DFT results

Pd₆Bi₅AsSb₂ [P1], pair arrangement: intermediate by r²SCAN (remark: doubtful: it includes the strain energy of another functional's geometry) → pair interaction energy (negative = attractive) -0.161 eV
ilmenite-type ZnTiO3 [R-3], Pd substituting for Ti, 1 in 8 by HSE → lattice parameter along the a axis 5.074 Å, unit-cell edge length c 13.93 Å, mean dopant–neighbour distance over the 6 closest atoms 1.993 Å, per-atom volume change ΔV/V0 0.367 %
CsHgTlCl₆(11-20) slab [P312], 3.4-Å-thick slab by r2SCAN+rVV10 (remark: doubtful: it includes the strain energy of another functional's geometry) → surface energy γ 0.1 J/m^2
MgGa₂SnO₆ [R3], neutral Mg vacancy (VMg), 40 atoms per supercell by GGA-PBEsol → net spin magnetisation per cell 2 μ_B, maximum site-projected spin moment 0.284 μ_B
Hf₄C₃(10-11) slab [R-3m], 11.3-Å-thick slab by GGA-PBEsol → workfunction 4.4 eV
CuRh₂O₄ [Fd-3m], S-on-O substitution (SO), substitution level 1/16 by GGA-PBEsol (remark: doubtful: the cells may be in different spin or electronic states, so their differences needn't come from the stated change) → electronic DOS in a window of about ±0.4 eV centered on the Fermi energy 0.858 states/eV per atom
W₂MoN₃ [C2], neutral antisite W on the Mo sublattice (WMo), 36 atoms per supercell by GGA-PBEsol → electronic DOS in a window of about ±0.4 eV centered on the Fermi energy 0.524 states/eV per atom
Pb₂SnSSe₂(010) slab [Imm2], 12.0-Å-thick slab by MS-PBEl → conduction band minimum below the vacuum level 3.1 eV